amorphous ZrO2, reaction Zr-O + H2 → Zr-H + H-O of one molecule with one Zr-O bond, at one 2.01 Å bond picked for a low transition state, with the attacked Zr bonded to 7 O, and the leaving O to 2 Zr at an angle of 150° to the bond, at the transition state by r2SCAN+rVV10 (remark: a learned potential made the glass; other bonds change too; the attacked bond doesn't fully break) → net Bader charge of the zirconium atom under attack 2.66 e, net atomic charge of the leaving O from Bader analysis -1.24 e, Bader effective charge of the attacking H atom from the molecule -0.42 e, net Bader charge on the transferring H 0.39 e